rev-vdW-DF2 run on PFO adsorbate on Ir(111) (remark: this method missed its lab check) finished: ΔE_form (ref. H2O(g), PH3(g), HF(g), H2(g)) = -2.59 eV
HSE06 on r²SCAN geometries run on amorphous InGaZnO_x (In/Ga/Zn molar ratio 3/2/1), In atom (bonded to 5 O; 3.94 Å from the defect) at interstitial H (charge +1; as a hydroxyl; nearest metals Zn at 2.4 Å, Ga at 2.5 Å, In at 2.6 Å, In at 2.9 Å and Ga at 3.0 Å) (remark: such values missed their lab check, which had only other elements; a learned potential made the glass) finished: ¹¹⁵In C_Q = 278 MHz
ωB97M(2)//PBE0-D3(BJ) run on gas-phase reaction MoO2(acac)2 → MoO(acac)2 + O, acac: acetylacetonate (remark: not checked against measurements; a ground state's spin is unsure) finished: reaction enthalpy at 298 K = 530.0 kJ mol⁻¹
rev-vdW-DF2 run on reaction CH3* → CH2* + H* on Al/Ni-terminated NiAl(110) precovered with 8.5 CH3 per nm², 0.94 nm² cell (remark: this method missed its lab check on clean surfaces' barriers; the layer rearranges into a higher form than its reference, and a lower one may exist) finished: activation energy (Ea) relative to the adsorbed reactant state = 0.88 eV, ETS − E(separately adsorbed products) = 0.58 eV, TS energy shift, covered minus clean surface, gas-referenced = 0.81 eV
HSE06-D3(BJ)//r²SCAN+rVV10 run on unmodified (-111) face of monoclinic-phase HfO2, etch step CCl4(g) → CCl3 (near the surface, with no covalent bond to it) + Cl (on 1 Hf), where the CCl3 is held as a cation (CCl4 breaking its C-Cl bond), 1.31 nm² cell (remark: not checked against measurements) finished: E_ads before reaction (negative = bound) = -0.87 eV, reaction energy referenced to the separated reactants = 0.25 eV
HSE06 on r²SCAN geometries run on amorphous In-Ga oxide (In:Ga = 3:1), 54 In atoms, defect-free, quenched sample 2 (remark: such values missed their lab check, which had only other elements; a learned potential made the glass) finished: overall mean magnitude of the ¹¹⁵In NMR quadrupolar coupling C_Q = 231 MHz, mean absolute value of C_Q (e²qQ/h) for ¹¹⁵In in the 20 InO5 polyhedra = 248 MHz, mean absolute value of C_Q (e²qQ/h) for ¹¹⁵In in the 31 InO6 polyhedra = 209 MHz
PBE0-D3(BJ) on r²SCAN+rVV10 geometries run on a-InGaZnO4, reaction Ga-O + H2 → Ga-H + H-O of one molecule with one Ga-O bond, at the bond with the lowest transition state found (remark: barely checked against measurements; a learned potential made the glass; probably about 0.2 eV too low, to judge by coupled cluster on molecules; the search is unsure in glasses with a metal; reducing the cations instead may be far more favourable; the attacked bond doesn't fully break; includes the molecule's move from another atom, where it may react more easily) finished: activation energy Ea from the lowest-energy pre-reaction state at the bond = 0.13 eV
PBEsol run on 6.25 cat% La-doped polar orthorhombic ZrO2 (Pca21) with charge-compensating vacancies on 1.56% of the oxygen sites and dopants sequentially filling neighboring cation layers perpendicular to the c axis, stress-free, Zr30La2O63 cell, uniform polarization reversal with oxygen crossing the cation planes, through Pbcm (remark: not checked against measurements) finished: transition-state energy for polarization switching, relative to the initial polar state = 113.9 meV per formula unit, E_reversed − E_initial (dopants fixed in place) = 0.0 meV per formula unit, Psp (half the switching charge along c) = 61.7 μC cm⁻²
PBE0-D3(BJ)//ωB97X-D3(BJ) run on gaseous Ti(NMe2)3, name: tris(dimethylamido)titanium (remark: not checked against measurements) finished: first vertical ionization energy = 5.81 eV, first adiabatic ionization energy = 5.60 eV
LAK on r²SCAN geometries run on amorphous InGaZnO_x (In/Ga/Zn molar ratio 4/2/3), O vacancy (charge +1) (remark: not checked against measurements; a learned potential made the glass; such forms are almost never the stable ones; most sites may ionize in a larger cell) finished: total In, Ga and H hyperfine broadening of the ESR signal (1σ), average of 18 sites = 207.7 mT, σ of the entire EPR pattern (In, Ga and H hfs), min of 18 sites = 52.7 mT, σ of the entire EPR pattern (In, Ga and H hfs), max of 18 sites = 578.9 mT, 1σ scatter over 18 sites in the square root of the second central moment of the full ESR spectrum from In, Ga and H hyperfine splittings = 140.7 mT
HSE06 ΔSCF on r²SCAN+rVV10 geometries run on non-crystalline Al2O3 carrying 7.2 fluorine atoms per nm² of surface, F atom (in F6Mo; bonded to Mo; one of 2 alike) of reacted MoF6 (turned into F6MoO (with O from the slab, on Al)), coverage 0.90 per nm² (remark: its lab check passed, but had no case like this; one small patch, and a learned potential made the glass; the surface is metastable, as it has a lower form; other products may be lower; less sure, as electrons probably drifted into a level that the hole pulls down) finished: F 1s core ionization energy (relative to the vacuum level of the surface with no adsorbate, calibrated using one experimental peak) = 692.15 eV
rev-vdW-DF2 run on reaction Ir(acac)(CO)2* + H* → Ir(CO)2* + Hacac* on Al/Ir-terminated IrAl(110), Hacac: acetylacetone (enol), acac: acetylacetonate (remark: this method puts whole depositions too far uphill) finished: energy of reaction with all species adsorbed separately = 0.03 eV